DFT results

With LAK on r²SCAN geometries, we obtain for an In atom (bonded to 5 O; to 6 O without the defect; 2.51 Å from the defect) at an O vacancy (charge +2; the missing O was bonded to 1 In and 2 Ga; nearest metals Ga at 2.4 Å, In at 2.5 Å, Ga at 2.9 Å, Ga at 2.9 Å and Ga at 3.3 Å) in amorphous 1:4:1 indium-gallium-zinc oxide (remark: such values missed their lab check, which had only other elements; a learned potential made the glass) a C_Q(¹¹⁵In) of 214 MHz.
With r²SCAN, we obtain for an In atom (bonded to 5 O; 3.88 Å from the defect) at interstitial H (charge -1; as H on metal; nearest metals Zn at 1.6 Å, Zn at 1.7 Å, In at 3.3 Å, Zn at 3.4 Å and Zn at 3.4 Å) in low-density amorphous InGaZnO4 (5.24 g/cm³) (remark: such values missed their lab check, which had only other elements; a learned potential made the glass; usually not the lowest form at this charge) a C_Q(¹¹⁵In) of 144 MHz and a quadrupole asymmetry parameter η of 0.53.
Calculations on the Σ5 (001) twist grain boundary in diamond-cubic Si with HSE (remark: not checked against measurements) yield a grain boundary energy of 0.822 J m-2.
Calculations on a Hf atom (in Cl3Hf; bonded to 3 Cl, and to 3 Ir of the surface) of the adsorbed product of the step HfCl4 → HfCl3* + Cl* on clean Ir(111) (surface coverage 0.98 nm⁻²) with RPBE ΔSCF on r²SCAN+rVV10 geometries (remark: its lab check passed, but had no case like this; its calibration, in a metal, may not carry over; the product may have lower forms; less sure for a transition metal in a compound) yield a BE(Hf 4f7/2) relative to the Fermi edge with single-line experimental calibration of 15.49 eV.
With r²SCAN+rVV10, we obtain for the reaction O-H* + MoCl5 → O-MoCl4* + HCl at a full inhibitor layer of butanoic acid (bound by nPrCOOH + OH* → C4H7O2* + H2O; 3.4 per nm²), less one molecule per cell, on amorphous SiO2 with 4.1 OH per nm² (1.45 nm² cell) (remark: an unconfirmed saddle; one patch of a glass that a learned potential made; the slab has a lower form) a reacting H-Cl distance at the transition state of 1.31 Å, a reacting Mo-O distance at the transition state of 2.00 Å, a reacting O-H distance at the transition state, shortest of 3 of 0.98 Å, a longest of the 3 reacting O–H distances at the transition state of 2.01 Å and a reacting Mo-Cl distance at the transition state of 2.73 Å.
Calculations on the reaction N-H* + MoO2(acac)2 → N-MoO2(acac)* + Hacac (MoO2(acac)2 = bis(acetylacetonato)dioxomolybdenum) at a full inhibitor layer of acetic acid (bound by AcOH + NH2* → C2H3O2* + NH3; 4.3 per nm²) on a-Si3N4 with an areal density of 4.3 per nm² for NH2 and 4.3 per nm² for NH (simulation cell cross-section 1.16 nm²) with HSE06-D3(BJ)//r²SCAN+rVV10 (remark: not checked against measurements; its edge-sharing tetrahedra may be unusually reactive; one patch of a glass that a learned potential made; the slab has a lower form) yield a reaction energy from the separated reactants to the adsorbed products of 0.03 eV and a reaction energy including product desorption, relative to the separated reactants of -0.21 eV.
Calculations on a Ga atom (bonded to 5 O; 3.13 Å from the defect) at an O vacancy holding two H (charge 0; as two H on metals; the missing O was bonded to 3 In and 1 Ga; nearest metals Ga at 1.9 Å, In at 2.2 Å, In at 2.3 Å, In at 2.5 Å and In at 3.4 Å) in amorphous In-Ga-O with In:Ga = 2:1 with LAK on r²SCAN geometries (remark: such values missed their lab check; a learned potential made the glass; the sign means little, as η is near 1) yield a nuclear quadrupole coupling constant C_Q of ⁷¹Ga of 12.4 MHz.
Calculations on the reaction [C2H5O]* + Mo(NtBu)2(NMe2)2 → NMe2* + [C2H5O]Mo(NtBu)2(NMe2) (Mo(NtBu)2(NMe2)2 = bis(tert-butylimido)bis(dimethylamido)molybdenum) at a full inhibitor layer of ethanol (bound by EtOH → C2H5O* + ½ H2; 5.9 per nm²), less one molecule per cell, on clean Mo(110) (simulation cell cross-section 1.54 nm²) with rev-vdW-DF2//r²SCAN+rVV10 (remark: not checked against measurements; the reference layer relaxed to a lower form) yield a reaction energy from the separated reactants to the adsorbed products of 0.30 eV and a reaction energy including product desorption, relative to the separated reactants of 0.96 eV.